In-Ga-Zn oxide (amorphous, 2:2:1 metal atomic ratio), Ga atom (bonded to 4 O; 3.10 Å from the defect) at interstitial H (charge -1; as a hydroxyl; nearest metals Zn at 2.5 Å, Ga at 2.5 Å, In at 2.8 Å, Zn at 2.8 Å and In at 3.0 Å) by DFT-r2SCAN (remark: not checked against measurements; a learned potential made the glass; metals trap two of the electrons, and in HSE06 such forms are almost never as stable as charge +1; without the cell's charged background, about 0.2 eV higher per unit of positive charge; with the core hole its sign may differ) -> Ga 1s binding energy shift in the initial-state approximation, relative to the Ga mean in the pristine film -0.10 eV, ΔEB(Ga 1s, initial state) with respect to the same site in the defect-free cell 0.14 eV